Computed values

When V$_\text{O}$-mediated N$_\text{O}$ diffusion in garnet YAG in Ia-3d, No. 230 (charge state -1) is calculated with r2SCAN (remark: only the highest hops were relaxed with spin polarisation), the E$_{m}$ (along [1 -1 -1] and possibly other directions) is 3.19 eV. When R-3m NaInSe2(10-14) on I4mm Pb2ZrTiO6(110) [perovskite (100)] is calculated with r2SCAN+rVV10 with HSE06 band edges (remark: this method missed its lab check), the conduction-band offset (NaInSe$_{2}$ minus Pb$_{2}$ZrTiO$_{6}$) is -0.64 eV. When NiTeSe$_{2}$ in R-3m, No. 166 is calculated with r2SCAN + SOC, the magnetocrystalline anisotropy coefficient is -0.0021 MJ/m³ and the E$_{MCA}$ is -0.0012 meV per magnetic atom. We ran r2SCAN on YIrGa3 in P21/m and found that its EFG V$_{zz}$ (Ir) is 14.8 ×10²¹ V/m², its EFG asymmetry (Ir) is 0.85, its magnitude of C$_{Q}$(Ir) is 292 MHz and its highest nuclear quadrupole resonance frequency of iridium is 162 MHz. We ran r2SCAN + SOC on RbFeF4 in P4/mmm and found that its magnetocrystalline anisotropy coefficient is 0.075 MJ/m³ and its E$_{MCA}$ is 0.045 meV per magnetic atom. When Sr2MnN3 in P-1 is calculated with r2SCAN + SOC, the m$_{L}$(Mn) with the spin axis along [1 0.63 0.37] is -0.010 Bohr magnetons and the m$_{L}$(Mn) with the spin axis along [−0.58 1 −0.39] is -0.011 Bohr magnetons. When iridium tin boride (Ir$_{7}$Sn$_{4}$B$_{3}$) in P6$_{3}$/m, No. 176 is calculated with r2SCAN, the EFG asymmetry (B) is 0.03. When Rb$_{2}$HgI$_{2}$F$_{2}$ in I4/mmm, No. 139 is calculated with r2SCAN+rVV10, the magnitude of C$_{Q}$(Hg) is 209 MHz and the highest nuclear quadrupole resonance frequency of mercury is 105 MHz. We ran r2SCAN shifted to the HSE06 gap + SOC on thallium copper gold chloride (Tl$_{2}$CuAuCl$_{6}$) in I4/mmm, No. 139 and found that its direct contribution to the absorption coefficient at 589 nm is 35 per μm. When ordered Hg$_{0.5}$Cd$_{0.5}$Te in P-4m2, No. 115 is calculated with r2SCAN+rVV10, the EFG V$_{zz}$ (Hg) is -0.26 ×10²¹ V/m², the EFG asymmetry (Hg) is 0.00, the magnitude of C$_{Q}$(Hg) is 2.41 MHz and the highest nuclear quadrupole resonance frequency of mercury is 1.21 MHz. We ran r2SCAN+rVV10 on potassium gold oxide (K$_{5}$AuO$_{2}$) in Cmcm, No. 63 and found that its EFG V$_{zz}$ (Au) is 2.90 ×10²¹ V/m², its EFG asymmetry (Au) is 0.53, its magnitude of C$_{Q}$(Au) is 38.3 MHz and its highest nuclear quadrupole resonance frequency of gold is 20.0 MHz. We ran r2SCAN on the Mössbauer signal from 197Au nuclei in Sc-Rh-Au compound Sc$_{2}$RhAu in P4/mmm, No. 123 and found that its quadrupole splitting ΔE$_{Q}$ of Au is -0.19 mm/s. We ran r2SCAN + SOC on AgPSe in Pnma, No. 62 (remark: The undoped crystal's own electrons and holes change the coefficient by 10 μV/K or more up to 10²⁰ per cm³ at 300 K, up to 10²⁰ at 600 K and up to 10²¹ at 900 K, and the second set's often at heavier doping and lower temperature too. Those values, of which some even have their sign reversed, hang on the overlap, and on giving electrons and holes the same relaxation time. r2SCAN can close a real gap) and found that its S$_{undoped}$(300 K) with DOS scattering is 2 uV/K. We ran r2SCAN+rVV10 on the PdSb$_{2}$(111) [Pa-3]/Mg$_{2}$Sn(111) [Fm-3m] interface and found that its interface dipole potential is 1.24 eV. When p-type carriers in ordered Mg$_{0.125}$Cd$_{0.875}$O in P3m1, No. 156 is calculated with HSE06 + SOC, the Seebeck coefficient S at room temperature and doping concentration 1e+18 cm⁻³ is 637 uV/K, the Seebeck coefficient S at room temperature and doping concentration 1e+19 cm⁻³ is 439 uV/K, the Seebeck coefficient S at room temperature and doping concentration 1e+20 cm⁻³ is 249 uV/K and the Seebeck coefficient S at room temperature and doping concentration 1e+21 cm⁻³ is 92 uV/K. We ran r2SCAN on the Cr-Ni-Pt compound CrNiPt$_{3}$ in Cmcm, No. 63 and found that its EFG asymmetry (Cr) is 0.73.